Computed values

Within RPBE on rescaled r²SCAN geometries, B at a vacancy trap on the Al sublattice of tetragonal TiAlN₂ (space group #141) (3-fold N-coordinated B, single Ti-on-Al antisite, vacancy formation counted, reference B₂H₆ minus H₂ for B, pure Al for the removed atom) (remark: not checked against measurements) is found to have a solution energy without ZPE correction of 2.33 eV and a solution energy including r2SCAN zero-point energy of 2.04 eV.